First-principles data

compound	symmetry	case	method	ΔEf [eV per atom]	lab value
GdMn2B6	Immm	-	DFT (r2SCAN)	-0.56	-
RuRhSi	Pnma	-	DFT (r2SCAN)	-0.55	-
Ta3VC4	Pm-3m	-	DFT (r2SCAN)	-0.65	-
PrPt2Si2	P4/nmm	-	DFT-PBE	-1.09	-
BaTcO3	Pm-3m	-	DFT (r2SCAN)	-2.41	-
Pd6GeSiP	P-6	-	DFT (r2SCAN)	-0.58	-
Ta4VSi3	I4/mcm	spin polarization neglected	DFT-PBE	-0.60	-
Zr9O	P-1	-	DFT (r2SCAN)	-0.56	-
MnFeCl4	P-421m	-	r2SCAN+U	-1.40	-
Cs2WBr6	I4/mmm	-	r2SCAN+rVV10	-1.31	Cs2WBr6 (Fm-3m): formation enthalpy = -1132 kJ/mol (single crystal, 298 K)
Ca2AsH	R-3m	-	DFT (r2SCAN)	-0.96	-
Ti3Ni8In5	Pm-3m	-	DFT (r2SCAN)	-0.30	-